Computed values

Si(110), with one H on each top Si atom, ordered monolayer of the alkene C10H20 (Si-H* + R-CH=CH2 → Si-CH2CH2R*, R = octyl)
functional: BEEF-vdW on rev-vdW-DF2 geometries
remark: this kind of calculation missed its lab check
optimal packing density in terms of energy per molecule, comparing 3.19 and 4.79: 3.19 molecules/nm²

AlN(0001) carrying 3 F per 4 outermost Al, recoil ejection of Al from the surface, outward kick perpendicular to the surface on the Al atom (3 Al-N plus 2 Al-F surface bonds, 1.69 Å below the top atom), 1.00 nm² supercell at 0 K, one trajectory after 18.23 eV recoil
functional: r²SCAN molecular dynamics
mag. moment on the Al (atomic spheres, 41.78 fs): 0.00 μ_B
mag. moment on the Al (atomic spheres, 48.82 fs): 0.00 μ_B
mag. moment on the Al (atomic spheres, 58.16 fs): 0.00 μ_B
mag. moment on the Al (atomic spheres, 68.61 fs): 0.02 μ_B
mag. moment on the Al (atomic spheres, 80 fs): 0.07 μ_B

Ca/Ti co-substituted wurtzite Al₀.₆₇Sc₀.₃₃N with cation-site fractions of 8.33% Ca and 8.33% Ti, zero external stress, single Al₂₄Sc₁₆Ti₄Ca₄N₄₈ SQS cell, lowest-lying free (unconstrained) switching path found, 48-f.u. cell
functional: HSE06 on r²SCAN+rVV10 geometries
remark: not checked against measurements
polarization reversal barrier: 49.3 meV per formula unit

non-crystalline In-Zn oxide of metal composition In:Zn = 1:1, In atom (bonded to 5 O at 2.02 to 2.29 Å), non-defective cell, melt-quench realization 5
functional: HSE06 on r²SCAN geometries
remark: such values missed their lab check, which had only other elements; a learned potential made the glass
¹¹⁵In quadrupolar coupling constant C_Q: -320 MHz

corundum (Al₂O₃), rhodium incorporated on the aluminum sublattice (Rh_Al), charge -1, spin 1/2, about C1 symmetry, nucleus: O with 4 Al at 1.81 to 2.01 Å, 4.27 Å from the atom with the most spin
functional: r²SCAN on HSE06 geometries
site spin magnetisation (Voronoi-cell integration): 0.004 electrons

Nb₂N (P-31m), antimony interstitial migration
functional: r²SCAN
Bader charge of Sb in the lowest-energy configuration: -0.97 e
magnetic moment of Sb in the lowest-energy state: 0 μ_B
defect-induced volume change upon relaxation, lowest-energy state: 29.0 Å³
shortest Sb–Nb interatomic distance in the most stable configuration: 2.54 Å
shortest Sb–N interatomic distance in the most stable configuration: 2.95 Å

diffusion of the Ta vacancy along the (10-13) twin boundary in WC-type TaN
functional: RPBE
remark: not checked against measurements
migration energy barrier in the [1-210] direction: 2.13 eV
migration energy barrier in the [30-3-2] direction: 3.03 eV
lowest activation energy for migration along the boundary minus that in the bulk: 0.41 eV
migration barrier in the easiest direction minus the bulk's, plus the segregation energy: -0.64 eV

non-crystalline In-Zn oxide of metal composition In:Zn = 1:2, Zn atom (bonded to 4 O; 3.07 Å from the defect) at interstitial H (charge -1; as a hydroxyl; nearest metals Zn at 2.7 Å, In at 2.7 Å, Zn at 2.8 Å, Zn at 3.1 Å and Zn at 3.1 Å)
functional: r²SCAN
remark: not checked against measurements; a learned potential made the glass; it may ionize in a larger cell; metals trap two of the electrons, and in HSE06 such forms are almost never as stable as charge +1; includes a lasting rearrangement of the glass; without the cell's charged background, about 0.2 eV higher per unit of positive charge; with the core hole its sign may differ
initial-state Zn 1s core-level shift (CLS) from the mean Zn binding energy in the defect-free film: 0.68 eV
ΔE_B(Zn 1s, initial state) with respect to the same site in the defect-free cell: 0.05 eV

Si₀.₅Ge₀.₅(100) with Si–OH and Ge–H on every dimer, alternating sides along the dimer row, C atom (in C5H13AlO; bonded to 3 H and C; one of 2 alike) of reacted AlMe2(OiPr) (turned into C5H14AlO2 (with OH from the slab, on Si)), at a coverage of 0.82/nm²
functional: HSE06 ΔSCF on r²SCAN+rVV10 geometries
remark: its lab check passed, but had no case like this; one random arrangement of the alloy; other products may be lower
C 1s binding energy (referenced to the vacuum level of the adsorbate-free surface, calibrated to one measured line): 288.98 eV

Os (P6₃/mmc), lanthanum diffusion by exchange with a vacancy, substituting for Os, as a complex with a vacant Os site
functional: r²SCAN
Bader charge on La at the saddle point: 1.07 e
local magnetic moment on La in the transition state: 0 μ_B
defect relaxation volume in the saddle-point configuration: 10.0 Å³
shortest La-Os interatomic distance at the saddle point: 2.66 Å

aqueous equilibrium [TeO(C₂H₄NO₂)(OH)₄]⁻ + C₂H₅NO₂ ⇌ [TeO₂(C₂H₄NO₂)₂(OH)]⁻ + 2 H₂O, ligand, in any protonation state: glycinate
functional: PBE0-D3(BJ)/SMD//B3LYP-D4 with 12 explicit outer waters
remark: not checked against measurements, and ωB97M-V/SMD's mean absolute error on binding constants is 2.5 log units
logarithmic equilibrium constant log K at 25 °C: -5.4

Cl elimination from adsorbed SiCl₂ to adsorbed SiCl on Si-terminated Mo₃Si(110) already carrying 4.4 Cl/nm², lateral cell area: 1.35 nm²
functional: harmonic transition-state theory on optB88-vdW//rev-vdW-DF2
remark: the same calculation in rev-vdW-DF2 missed its lab check on clean surfaces' barriers; any barrier to entering the layer is left out
decadic logarithm of the reactive sticking coefficient at 300 °C in the absence of blocking by the layer: 0.0

an O vacancy with added 2 H near the interface of amorphous SiO2 on β-Ga2O3(-201), 1.0 Å into the β-Ga2O3 from interface 1
functional: r²SCAN
remark: one site in one model; includes a wider rearrangement of the stack; its depth differs with its charge; the same calculation in HSE06 missed its lab check
(+2/0) charge transition level above the VBM of β-Ga₂O₃: 2.50 eV

HCl* dissociation step to Cl* + H* on RhAl(110), Al/Rh termination, 8.9 O per nm² precoverage, lateral cell area: 1.01 nm²
functional: harmonic transition-state theory on rev-vdW-DF2
remark: this method missed its lab check on clean surfaces' barriers; the surface itself rearranges; an adsorbed state may be short-lived; only a state on top of the layer, and a chemisorbed one may have been missed; the saddle has no imaginary mode on a rigid slab; may include a further rebuilding of the surface
log10 of the forward rate constant in s⁻¹ at 200 °C: 11.9
log10 of the forward rate constant in s⁻¹ at 300 °C: 11.9
log10 of the forward rate constant in s⁻¹ at 400 °C: 11.9

bare monoclinic HfO2(001), N atom (bonded to 2 C and Hf, and to Hf of the surface; N-C 1.47 Å, N-Hf 2.29 Å, N-surface Hf 2.22 Å) of intact adsorbed HfCp(NMe2)3, coverage 0.95 per nm²
functional: PBEsol ΔSCF on r²SCAN+rVV10 geometries
remark: its lab check passed, but had no case like this; the surface is metastable, as it has a lower form; partly dissociated, with a bond stretched by over 18%; a bond of the surface opens
N 1s binding energy (referenced to the vacuum level of the adsorbate-free surface, calibrated to one measured line): 403.40 eV

monoclinic ZrO2 (P21/c), Ca on Zr's site next to a vacancy of O, charge -2, on the O site with 3 Zr at 2.05 to 2.16 Å, atom: Ca with 6 O at 2.20 to 2.41 Å, part of the defect
functional: r²SCAN
remark: the vacancy's electrons may be shared out unevenly
QTAIM atomic charge of Ca in the ground state: 1.52 e

polar orthorhombic (Pca21) Hf0.5Zr0.5O2 with Y on 3.12% of the cation sites and H on 1.56% of the anion sites, stress-free, one quasi-random Zr16Hf15YO63H cell, uniform polarization reversal with the polar and spacer layers swapping roles
functional: r²SCAN+rVV10
remark: not checked against measurements
energy of the switched state relative to the initial state, with the dopant sites unchanged: 10.7 meV per formula unit
P_s along c (ΔP/2): 52.3 μC/cm2

H-covered Ge(110), reaction GaCH3(g) + H* → GaH(CH3)* (insertion in a surface bond) at a surface Ge atom, 1.36 nm² cell
functional: transition-state theory on RPBE//r²SCAN+rVV10
remark: not checked against measurements
log10 of the reaction rate per free site in s⁻¹ from the gas at 1 Torr and 300 °C: -3.0
log10 of the reaction rate per free site in s⁻¹ from the gas at 1 Torr and 400 °C: -2.2
log10 of the reaction rate per free site in s⁻¹ from the gas at 1 Torr and 500 °C: -1.6

interstitial H near the interface of Al2O3 on In0.5Ga0.5As(110), 8.0 Å into the In0.5Ga0.5As from interface 2, the lower (110) face of In0.5Ga0.5As against Al2O3, bonded to 1 As at charge +1, bonded to 1 Ga at charge -1, Fermi level at the VBM of In0.5Ga0.5As, against H2 molecules
functional: HISS
remark: one site in one model; not checked against measurements
formation energy, charge state 0: 1.86 eV

gaseous SnCl4(py), name: tetrachloro(pyridine)tin
functional: G0W0@ωB97X-D3(BJ)//ωB97X-D3(BJ)
remark: not checked against measurements
BE of occupied level 20 (levels counted from the highest, degeneracies grouped): 24.6 eV
BE of occupied level 21 (levels counted from the highest, degeneracies grouped): 24.8 eV
BE of occupied level 22 (levels counted from the highest, degeneracies grouped): 25.3 eV
BE of occupied level 23 (levels counted from the highest, degeneracies grouped): 25.4 eV
BE of occupied level 24 (levels counted from the highest, degeneracies grouped): 26.4 eV
BE of occupied level 25 (levels counted from the highest, degeneracies grouped): 30.5 eV

clean GaAs(110) slab, C atom (bonded to O and 2 C) of intact adsorbed hexafluoroacetylacetone (enol), at a coverage of 0.74/nm²
functional: r²SCAN on r²SCAN+rVV10 geometries
atoms-in-molecules (AIM) charge on C in the ground state: 0.60 e

defect complex of an oxygen vacancy and an added fluorine atom near the a-ZrO₂/a-SiO₂ heterointerface, distance from interface 1 into the amorphous ZrO₂: 0.3 Å
functional: HSE
remark: one site in one model; a lower structure may be missing; not checked against measurements
ΔE_pass relative to F₂ molecules, E_F at mid-gap of a-ZrO₂ (negative = exothermic): -4.53 eV
ΔE_pass for HF → passivated defect + 1/2 H₂, E_F at midgap of a-ZrO₂ (negative = exothermic): -1.62 eV

α-cristobalite SiO2(101) with 4.9 single silanols per nm², band of the Si-O stretch of OH bonded to Si (mixed with the bend of OH bonded to Si; motion of the slab's own bonds; 5 modes per cell) at the reacting site before the step O-H* + HfCp(NMe2)3 → O-Hf(NMe2)3* + CpH, 1.6 nm² cell
functional: r²SCAN+rVV10
remark: such values missed their lab check in r2SCAN+rVV10
harmonic wavenumber of the lowest mode in the band: 891 cm^-1
upper end of the band's harmonic frequency range: 957 cm^-1

Al2O3 on Ge(001), Ge atom (bonded to 1 N at 1.92 Å and 3 Ge at 2.47 to 2.58 Å; bonded to the added N; 1.8 Å into the Ge from the interface) at a Ge dangling bond (backed by three Ge) with N in place of the Ge (charge -1; spin moment 1 μB; 1.2 Å into the Ge from the interface) in a stack
functional: r²SCAN ΔSCF on HSE06 geometries
remark: atoms' shifts narrowly missed their lab check; one small model of the interface; the mean of any spin-split line
ΔBE (Ge 2p, same atom, with defect minus without): -0.03 eV

reaction Ni(CH3CH(CH2)NCHCHNCH(CH3)CH3)(iPr-dad)* → Ni(iPr-dad)* + CH3CH(CH2)NCHCHNCH(CH3)CH3* on Al-terminated NiAl(100), iPr-dad: 1,4-diisopropyl-1,4-diazabutadiene
functional: rev-vdW-DF2
remark: this method missed its lab check; the saddle has no imaginary mode on a rigid slab; DFT didn't follow the whole path
energy barrier for the surface reaction from the adsorbed initial state: 0.80 eV

atomic Cl adsorbed on Co/Si-terminated CoSi(100) precovered with 0.6 iPr-dad per nm², 1.56 nm² cell, iPr-dad: 1,4-diisopropyl-1,4-diazabutadiene
functional: RPBE//rev-vdW-DF2
remark: the same calculation in rev-vdW-DF2 missed its lab check on clean surfaces
adsorption energy E_ads (negative = bound): -3.03 eV

(111) surface of cubic bixbyite Y₂O₃, initially clean, following adsorption of 6.2 HBr nm⁻², A = 1.94 nm² per surface cell
functional: r²SCAN+rVV10
remark: a rebuilt layer, which a real surface needn't reach
n_bb,broken per simulation cell: 10

pre-reaction complex of the gas-phase protonolysis Sc(N(CH₃)₂)3 + HCOOH → Sc(N(CH₃)₂)2(HCOO) + HN(CH₃)₂, spin singlet
functional: PW6B95-D3(BJ)//ωB97X-D3(BJ)
remark: not checked against measurements
ΔH(298 K) relative to separated reactants: -58.3 kJ mol⁻¹

a-InGaZnO (In:Ga:Zn = 3:1:1), O atom (bonded to 3 In, 1 Ga and 1 Zn; 3.43 Å from the defect) at an O vacancy holding one H (charge -1; as H on metal; the missing O was bonded to 4 In; nearest metals In at 2.1 Å, In at 2.1 Å, In at 2.5 Å, In at 2.6 Å and In at 2.8 Å)
functional: HSE06 on r²SCAN geometries
remark: such values missed their lab check; a learned potential made the glass; it may ionize in a larger cell; metals trap two of the electrons, and in HSE06 such forms are almost never as stable as charge +1
nuclear quadrupole coupling constant C_Q of ¹⁷O: 1.61 MHz

a-InGaZnO (In:Ga:Zn = 10:1:1), In atom (bonded to 6 O at 2.11 to 2.41 Å), non-defective cell, melt-quench realization 6
functional: r²SCAN
remark: such values missed their lab check, which had only other elements; a learned potential made the glass
¹¹⁵In quadrupolar coupling constant C_Q: 336 MHz
electric field gradient asymmetry parameter: 0.61

Y,Ta-codoped polar orthorhombic HfO₂ (Pca2₁) with 6.25% Y and 6.25% Ta on the cation sites, (001) film with ε_xx = ε_yy = 0% in the film plane, one Hf₂₈Y₂Ta₂O₆₄ SQS supercell, homogeneous reversal, former spacer layers carrying the polarization afterwards and former polar layers acting as spacers
functional: GGA-PBEsol
remark: not checked against measurements
polarization reversal barrier: 67.4 meV per formula unit
energy of the switched state relative to the initial state, with the dopant sites unchanged: -1.8 meV per formula unit
P_s along c (ΔP/2): 53.8 μC/cm2

surface reaction CH₃CH₂OH(ads) → CH₃CH₂O(ads) + H(ads) on Cp-covered Mo(110) (2.3 Cp nm⁻²), lateral cell area: 1.75 nm²
functional: r²SCAN+rVV10//rev-vdW-DF2
remark: the same calculation in rev-vdW-DF2 missed its lab check on clean surfaces' barriers
energy barrier for the surface reaction from the adsorbed initial state: 0.29 eV
activation barrier for the back reaction starting from separately adsorbed products: 2.01 eV